Measurements on SiO2 (phase not stated) find an electron affinity of 0.9 eV. Within DFT (PBEsol), rutile-type silica(001) surface (4.0 Å film) is found to have an electron affinity of 4.95 eV.
CdLi2Na4Cl8 [#139] was studied in PBE+D3(BJ), where its mean electron mass equals 0.51 m_e.
AlGaNAs(11-20) surface [#156] (8.8 Å film) was studied in DFT (PBEsol), where its mean distance to the nearest neighbour equals 2.028 Å, its distance between the film's outermost nuclei equals 8.325 Å and its shortest distance between two atoms equals 1.830 Å.
Within DFT-LDA, CoSc3C4(100) surface [#71] (5.1 Å film) is found to have a surface energy of 2.67 J/m2.
Within DFT (PBEsol), Cu3Ni(11-20) surface [#166] (3.7 Å film) is found to have a work function of 4.57 eV.
Antimony on the zirconium site (Sb(Zr)) in TiZrS3Se [#156] (1 in 4) was studied in rev-vdW-DF2 (remark: doubtful), where its net spin moment of the cell equals 0.299 μB and its largest spin moment on one atom equals 0.042 μB.
Within WC, gallium on the cobalt site (Ga(Co)) in PtCo3GeSi3 [#146] (16.7% Ga) is found to have a density of states within about 0.4 eV of the Fermi level of 0.488 states/eV per atom.
TiHfC2(11-20) surface [#166] (4.7 Å film) was studied in PET-MAD-S 1.6 (machine-learned potential), where its surface energy equals 3.99 J/m2.